Computed values

compound, case, theory, remark, "Hf 4f7/2 binding energy (referenced to the vacuum level of the adsorbate-free surface, calibrated to one measured line) [eV]"
hydroxylated (001) surface of monoclinic HfO₂ with 7.6 bridging OH groups per nm², "surface Hf atom (bonded to 6 O, and to Cl of the adsorbate; 1.1 Å below the adsorbate-free surface's top heavy atom) beside the adsorbed product of the step O-H* + AlCl3 → O-AlCl2* + HCl, coverage 0.95 per nm²", PBEsol ΔSCF on r2SCAN+rVV10 geometries, "its lab check passed, but had no case like this; its calibration, in a metal, may not carry over; the product may have lower forms; less sure for a transition metal in a compound", 21.02